Calculated properties

Compound; Space group; System; Functional; Remark; Calculated band gap E_g [eV]
Y2W2O9; P-1; -; r²SCANh; -; 4.2
La₄SSe₃; #221; lattice parameters set to Y₄Se₃S values; LDA; -; 0.0
Mg₃Sc₄Ta; #123; -; HSE06; -; 0.0
B7NAs6; I-4m2; -; HSE06; -; 0.9
Sc2HfS4; Cmmm; -; r²SCAN-L; -; 0.0
Y3ScS6; Cm; -; DD-r²SCANH; -; 3.2
Al₆Co₄NbTa; #139; -; HSE06; -; 0.0
Ag2InScO4; P-3m1; -; LDA; -; 0.7
IrPt; #51; -; HSEsol; -; 0.0
Al₂As₃Ga; #119; (110) plane strained biaxially by +2.4%, remaining dimensions unchanged; HSE06; -; 1.8
AgSn₅; #65; -; BEEF-vdW; doubtful: it relaxed to a cell whose proportions differ from the given one's by over 8%; 0.0
I₆LuNa₃; #146; -; HSE06; -; 4.7
lead(II) zirconate (PbZrO₃); #11; at 4 GPa; DD-RSH-CAM; -; 4.4
Ge₂Sn; #129; -; SCAN+rVV10; -; 0.0
AsFS₂Se₃; #1; -; r²SCAN+D3(BJ); -; 1.1
IrNb₂Zn; #123; -; MS2; -; 0.0